According to r²SCAN+U, trititanium pentoxide [Cmc21] has a C44 of 73.8 GPa, a C55 of 70.9 GPa and a C66 of 30.6 GPa.

According to r²SCAN+rVV10, C10H8Br2CdI2N2 [P21/c] has a C11 of 20.2 GPa, a C12 of 7.3 GPa, a C13 of 8.1 GPa, a C22 of 27.1 GPa, a C23 of 15.1 GPa and a C33 of 12.7 GPa.